Within optB88-vdW, Nb2Ti2CN3 (Pm) (on the lattice of Nb2W2CN3) is found to have a net magnetization of 0.1 μB per atom. Within GGA-PBEsol, monoclinic Fe2MnPt3 (C2/m, no. 12) (remark: not the ground state) is found to have a net magnetization of 1.7 μB per atom.